LuAcWO6 [P6322, #182] | r2SCAN | energy relative to the most stable decomposition products 64 meV atom⁻¹
BeAl2S4 [Fd-3m] | HSE06 | computed smallest valence-to-conduction band separation at the same k-point 3.20 eV
Ba2CrTaO6 [R3m] | r2SCAN | maximum magnetic moment on an individual atom 2.28 μB | saturation magnetization 0.00 T | ferromagnetic stabilization energy relative to the lowest competing magnetic order -116 meV per magnetic atom
FrRbHfF6 [R3] | PBEsol | mean atomic volume 23.5 Å³ per atom
zirconium(I) iodide [R-3m, #166] | r²SCAN+D3 | formation energy -0.73 eV/atom
Na2LaGdTe4 [R-3m, #166] | r²SCAN+rVV10 | total magnetic moment per atom 0.00 Bohr magnetons per atom
Cs4PtSn4 [P42/n, #86] | r²SCAN+rVV10 | calculated density 5.35 g/cm^3 | energy relative to the most stable decomposition products 44 meV atom⁻¹ | cohesive energy of the solid 2.98 eV/atom
CsCoO2 [C2/c] | r²SCAN+U+rVV10 | calculated density 4.72 g/cm^3 | energy relative to the most stable decomposition products 104 meV atom⁻¹
AlGeTe [P-3m1] | r²SCAN+rVV10 | mean atomic volume 28.1 Å³ per atom
potassium metaaluminate [Pna21, #33] | r2SCAN | formation energy -2.80 eV/atom [measured: KAlO2 (Pbca): formation enthalpy = -1141 kJ/mol (298 K)]
TiFeSi [P-62m, #189] | PBE | maximum magnetic moment on an individual atom 1.15 μB | saturation magnetization 0.11 T | spin polarization ratio at the Fermi energy (absolute value) 51 % | ferromagnetic stabilization energy relative to the lowest competing magnetic order -16.3 meV per magnetic atom
vacancy-ordered double perovskite cesium hexabromostannate(IV) | vdW-DF3-opt2 | calculated density 4.61 g/cm^3 | energy relative to the most stable decomposition products -82 meV atom⁻¹
Li4BN2(N3) [P4/mmm, #123] | r2SCAN | electronic contribution to the dielectric constant 2.88
hafnium dinitride [P63/mmc, #194], start: r²SCAN | G0W0 from r²SCAN | minimum direct gap from r²SCAN-based G₀W₀ 2.58 eV | Eg,dir − Eg (G0W0 on r2SCAN) 0.08 eV
half-Heusler yttrium platinum antimonide | r2SCAN | shear elastic modulus 53 GPa | elastic modulus (E) 136 GPa
ThFeAl [I41md, #109] | r2SCAN | maximum magnetic moment on an individual atom 2.59 μB | saturation magnetization 0.00 T | spin polarization ratio at the Fermi energy (absolute value) 0.0 % | ferromagnetic stabilization energy relative to the lowest competing magnetic order -89.1 meV per magnetic atom
Cs2KP [Pmmn] | r²SCAN+rVV10 | total magnetic moment per atom 0.00 Bohr magnetons per atom
BaAl2Si2 [Pnma, #62] | r2SCAN | calculated density 3.51 g/cm^3 | energy relative to the most stable decomposition products -88 meV atom⁻¹ | cohesive energy of the solid 4.08 eV/atom | DOS at EF 0.07 per eV per atom
ZrTi2S6 [P-31m] | optB86b-vdW | computed monolayer Eg,dir − Eg 0.36 eV | single-layer E_vac − E_VBM (E_vac − EF for a metal) 6.12 eV | work function difference ΔΦ between the two faces of a free-standing layer 0.00 eV | computed ΔEg (free-standing 1L − bulk) 0.18 eV | areal magnetization of an isolated monolayer 0 μB per nm²
Pb2ReTcO6 [Imma] | r2SCAN | formation energy -1.48 eV/atom
Fe12GaN4 [Im-3, #204] | r2SCAN | formation energy -0.02 eV/atom
TmTiSbO6 [P312, #149] | HSE06 (remark: 4f levels left out) | computed smallest valence-to-conduction band separation at the same k-point 4.77 eV
Sr2LuTaN4 [P2/m, #10] | HSE06 | computed smallest valence-to-conduction band separation at the same k-point 0.54 eV | calculated density 8.56 g/cm^3 | energy relative to the most stable decomposition products 171 meV atom⁻¹
Y2MgCu2 [P4/mbm] | PBE | calculated density 5.02 g/cm^3 | energy relative to the most stable decomposition products -12 meV atom⁻¹ | cohesive energy of the solid 3.64 eV/atom | DOS at EF 1.10 per eV per atom